Simulation summary

RPBE-D3//r2SCAN+rVV10 predicts that CF₄ on amorphous HfO₂ (6.7 F per nm²) (coverage 0.84 per nm², intact) (remark: not checked against measurements; one small patch, and a learned potential made the glass; the surface is metastable, as it has a lower form) has a binding energy to the surface (negative if bound) of -0.19 eV.
r2SCAN+rVV10 gives the band of the antisymmetric C-H stretch of CH2 bonded to two C (mixed with the antisymmetric C-H stretch of CH3 bonded to C; one mode per cell) at the reacting site after the step N-H* + Si(nPr)(OMe)3 → N-Si(nPr)(OMe)2* + MeOH on (0001) surface of β-Si₃N₄ bearing 6.0 NH₂ and 6.0 NH per square nanometer (1.5 nm² cell) (remark: not checked against measurements; the product may have lower forms) an IR intensity per cell with the field normal to the surface of 2.6 km/mol.
HSE06-D3(BJ)//r2SCAN+rVV10 predicts that the ligand transfer F* + SiCl4 → Cl* + SiFCl3, which hands Cl to a top Al atom (originally bonded to 3 O and 3 F; already with 2 Cl in place of as many F) on fluorinated α-Al₂O₃(0001) with 15.3 F/nm² (1.37 nm² cell) (remark: not checked against measurements; a surface atom is also pulled from its site) has a reaction energy to the adsorbed products, referenced to the separated reactants, excluding desorption of 1.25 eV.
r²SCAN predicts that one impact of a neutral 50 eV Ar atom on Cu(111) without adsorbates (incident at 30° from the normal, on a line that passes 0.44 Å from Cu at the top and 1.77 Å from Cu at the top, slab at 0 K, at the moment of the greatest force on the projectile) (remark: not checked against measurements; one trajectory, not a mean) has a potential energy referenced to the undisturbed surface and a distant projectile of 27.61 eV.
G0W0 from r2SCAN + r2SCAN+rVV10 relaxation energies gives Ta in an interstitial position in triclinic Ge₄SeS₃ [P-1] (an ordered alloy) (remark: a lower state may be missing; spin-orbit coupling matters here, and is left out; less sure for a partly filled d or f shell; a charge may not be stable; an unsure finite-size correction; not converged with the cell's size; not checked against measurements) a (+5/+4) transition level above the valence band of 0.14 eV.
r2SCAN+rVV10 predicts that initially clean Rh(111) after adsorption of 24.1 O atoms per nm² (0.75 nm² cell) (remark: a rebuilt layer, which a real surface needn't reach; r2SCAN+rVV10's magnetism here may be an artefact; this method missed its lab check on level shifts) has a surface work function of 5.81 eV and a ΔWF vs. unmodified surface of 0.57 eV.
LAK on r2SCAN geometries gives a Ga atom (bonded to 4 O at 1.80 to 1.91 Å) in amorphous In-Ga-Zn oxide (In:Ga:Zn = 2:3:1) (defect-free, quenched sample 8) (remark: such values missed their lab check; a learned potential made the glass; the sign means little, as η is near 1) a C_Q(⁷¹Ga) of -15.9 MHz.
PBE0-D3(BJ)//ωB97X-D3(BJ) predicts that NbF₅·THF(g) → NbF₅(g) + THF(g) (thf: tetrahydrofuran) (remark: not checked against measurements) has a BDE at 0 K of 1.07 eV.